A full inhibitor layer of (dimethylamino)dimethyl(3,3,3-trifluoropropyl)silane (bound by SiMe2(C2H4CF3)(NMe2) → SiC7H15NF3* + ½ H2) on bare TiN(100) (1.78 nm² cell, 1.7 molecules per nm²) was studied in r²SCAN+rVV10 (remark: this layer may not form), where its widest opening diameter with the most weakly bound molecule removed equals 5.2 Å, its covered area fraction (van der Waals spheres) equals 0.88, its largest pinhole diameter equals 2.9 Å and its ⟨z_top⟩ of the adsorbed molecules relative to the surface equals 5.8 Å.

Within r²SCAN+rVV10, the reaction Hf(MeCp)2Me(OMe) → Hf(MeCp)2(OMe)* + Me* (opening one of the surface's Si-O bonds; Hf(MeCp)2Me(OMe) = methoxo(methyl)bis(methylcyclopentadienyl)hafnium) on amorphous SiO2 dried to 1.4 free OH per nm², with strained Si atoms exposed (A = 1.45 nm² per cell) (remark: one patch of a glass that a learned potential made; the slab has a lower form) is found to have a net Bader charge of the reacting Si atom at the TS of 3.30 e, a net Bader charge of the reacting O atom at the TS of -1.63 e, a net Bader charge of the reacting Hf atom at the TS of 2.29 e and a net Bader charge of the reacting C atom at the TS of -0.54 e.

The reaction Mo(cht)(CO)3 → C10H7MoO3* + H* (by C-H scission; Mo(cht)(CO)3 = tricarbonyl(cycloheptatriene)molybdenum) at a full inhibitor layer of aniline (bound by aniline → C6H6N* + ½ H2; 2.7 per nm²) on clean W(110) (cell footprint 1.48 nm², gas pressure set to 10 Pa) was studied in transition-state theory on optB88-vdW//r²SCAN+rVV10 (remark: not checked against measurements; assumes that the H is carried off; from a constrained structure, not a true saddle; with estimated vibrations), where its log₁₀ of the net reaction rate per surface site (s⁻¹) at 150 °C, side reactions ignored equals -9.1, its log₁₀ of the net reaction rate per surface site (s⁻¹) at 250 °C, side reactions ignored equals -8.3 and its log₁₀ of the net reaction rate per surface site (s⁻¹) at 350 °C, side reactions ignored equals -7.6.

Tetrakis(dimethylamido)hafnium adsorbed on a full inhibitor layer of butanoic acid (bound by nPrCOOH + OH* → C4H7O2* + H2O; 5.0 per nm²), less one molecule per cell, on amorphous HfO2 with 6.7 OH/nm² (A = 1.19 nm² per cell) was studied in transition-state theory on HSE06-D3(BJ)//r²SCAN+rVV10 (remark: not checked against measurements; one patch of a glass that a learned potential made; with estimated vibrations), where its Arrhenius desorption activation energy of the intact molecule at 250 °C equals 0.78 eV, its log10 of the first-order rate constant for molecular desorption in s⁻¹ at 150 °C equals 9.8, its log10 of the first-order rate constant for molecular desorption in s⁻¹ at 250 °C equals 11.6 and its log10 of the first-order rate constant for molecular desorption in s⁻¹ at 350 °C equals 12.8.

Within transition-state theory on optB88-vdW//r²SCAN+rVV10, HfCl4 adsorbed on a full inhibitor layer of CF3C2H4SH (bound by CF3C2H4SH → C3H4SF3* + ½ H2; 5.7 per nm²), less one molecule per cell, on clean Ru(0001) (A = 1.57 nm² per cell) (remark: not checked against measurements; the reference layer relaxed to a lower form; with estimated vibrations) is found to have a log10 of the first-order rate constant for molecular desorption in s⁻¹ at 150 °C of 12.0 and a log10 of the first-order rate constant for molecular desorption in s⁻¹ at 250 °C of 12.9.

H2O adsorbed on a full inhibitor layer of CF3COOH (bound by CF3COOH → C2O2F3* + ½ H2; 6.1 per nm²) on clean Cu(111) (cell footprint 1.48 nm², gas pressure set to 10 Pa) was studied in transition-state theory on rev-vdW-DF2//r²SCAN+rVV10 (remark: r2SCAN+rVV10 missed its lab check on layers' densities and losses; includes a rearrangement of the surface), where its log10(equilibrium coverage) of the molecularly adsorbed species at 250 °C, as a fraction of sites and with reactions neglected equals -6.2.